Calculated properties

LDA run on Mg2RbCsI6 (P-6m2) finished: electron effective mass m* = 0.48 m_0
PBE run on GaI3O9 (P63) finished: electron effective mass m* = 0.86 m_0
PBE run on Zn6MgSe7 (R3m), -0.8% biaxial strain in the (0001) plane finished: electron effective mass m* = 0.10 m_0
LDA run on ordered Sn0.75Ge0.25O2 (Pmmm), -1.5% biaxial strain in the (001) plane, other dimensions held finished: electron effective mass m* = 0.19 m_0
optB88-vdW run on AlInAsCl (R3m) finished: electron effective mass m* = 0.51 m_0
PBE+D3(BJ) run on ordered In0.25Ga0.75Te (P3m1), -1.6% biaxial strain in the (0001) plane (remark: doubtful: the k-points may have missed a band edge, or a crossing of bands) finished: electron effective mass m* = 0.33 m_0
optB88-vdW run on TiCl4 (P2/c) finished: electron effective mass m* = 4.75 m_0
GLLB-SC run on ordered Ga0.625Al0.375N (Cm), +0.75% uniaxial strain along [001] finished: electron effective mass m* = 0.24 m_0
PBEsol run on In3Ru (P42/mnm), +3.6% biaxial strain in the (001) plane, other dimensions held (remark: doubtful: the gap is so narrow that the bands may be inverted) finished: electron effective mass m* = 1.60 m_0
PBEsol run on SnZrSr2O6 (I4/m) finished: electron effective mass m* = 0.51 m_0
GLLB-SC run on PbCdF4 (P4/mmm), -1.5% uniaxial strain along [110] finished: electron effective mass m* = 0.59 m_0
WC run on Hf2CaPbO6 (I-42m) (remark: doubtful) finished: electron effective mass m* = 0.43 m_0
PBE+D3(BJ) run on Ga3AlB4N4P4 (P-6m2), +1% biaxial strain in the (0001) plane (remark: doubtful: the gap is so narrow that the bands may be inverted) finished: electron effective mass m* = 0.11 m_0
PBE run on InGaAl2S6 (R3) finished: electron effective mass m* = 0.13 m_0
rev-vdW-DF2 run on PbBeS2 (P3m1) finished: electron effective mass m* = 0.48 m_0
r2SCAN run on Zr2PbBaO6 (Pmm2) finished: electron effective mass m* = 0.70 m_0
PBE run on ordered Sc0.5In0.5N (C2/m) finished: electron effective mass m* = 0.24 m_0
PBEsol run on In2GaAlO6 (R3), +0.5% biaxial strain in the (11-20) plane finished: electron effective mass m* = 0.22 m_0
PW91 run on AlIn3P2As2 (Cm) finished: electron effective mass m* = 0.05 m_0
RPBE+D3 run on ordered GaSe0.125S0.875 (P3m1) finished: electron effective mass m* = 0.61 m_0
PBEsol run on LaLuO3 (P3m1) (remark: doubtful) finished: electron effective mass m* = 1.16 m_0
PBE run on HgS (P3221) finished: electron effective mass m* = 0.73 m_0; vs measured: HgS (zinc blende, F-43m): electron mass = 0.05 m_e
PBEsol run on ZnCdMg4O6 (P2/m) finished: electron effective mass m* = 0.30 m_0
GLLB-SC run on BiSbSeTe2, 2D sheet, +1.5% uniaxial strain in its plane, at right angles to a shortest lattice vector finished: electron effective mass m* = 0.11 m_0